We ran rev-vdW-DF2//r²SCAN+rVV10 on H2 adsorbed on a free monolayer of WSe2 (coverage 0.66 per nm², intact) (remark: not checked against measurements) and found that its adsorption energy (negative if bound) is -0.04 eV. We ran rev-vdW-DF2 on CoH(PF3)4 adsorbed on Co/Si-terminated CoSi(100) precovered with 15.4 Si per nm² (1.56 nm² cell) (remark: this method missed its lab check on clean surfaces; the layer is metastable) and found that its adsorption energy (negative if bound) is -0.67 eV and its change in adsorption energy from the clean surface (positive if weaker) is 0.05 eV. We ran rev-vdW-DF2 on TiCl4 on the bare palladium (111) surface (undissociated, 0.95 molecules/nm²) (remark: the same calculation in r2SCAN+rVV10 missed its lab check) and found that its adsorption energy (negative if bound) is -1.68 eV. We ran r²SCAN+rVV10 on H2O2 on clean RuAl(110) (undissociated, 1.00 molecules/nm²) (remark: this method missed its lab check; at best metastable, as a reacted form is lower in r2SCAN+rVV10) and found that its adsorption energy (negative if bound) is -0.83 eV. We ran RPA@PBEsol//r²SCAN+rVV10 on AlMe3 adsorbed on α-cristobalite SiO2(101) with 4.9 Si-CH3 per nm² (coverage 0.61 per nm², intact) (remark: not checked against measurements; counts from the monomer, though the vapour can be largely dimers) and found that its adsorption energy (negative if bound) is -0.26 eV. We ran vdW-DF2 on HfI4 on the bare copper (111) surface (undissociated, 1.14 molecules/nm²) (remark: the same calculation in r2SCAN+rVV10 missed its lab check) and found that its adsorption energy (negative if bound) is -0.68 eV. When W(CO)6 adsorbed on amorphous Si3N4 with 4.3 NH2 and 4.3 NH per nm² (coverage 0.86 per nm², intact) is calculated with ωB97M-V//r²SCAN+rVV10 (remark: not checked against measurements; one small patch, and a learned potential made the glass; the surface is metastable, as it has a lower form; at best metastable, as a reacted form is lower in r2SCAN+rVV10), the adsorption energy (negative if bound) is -0.63 eV. When MgCp2 adsorbed on hydroxylated monoclinic HfO2(-111), with 2.3 terminal OH and 2.3 bridging OH per nm² (coverage 0.76 per nm², intact) is calculated with ωB97M-V//r²SCAN+rVV10 (remark: not checked against measurements; partly dissociated, with a bond stretched by over 18%), the adsorption energy (negative if bound) is -1.83 eV.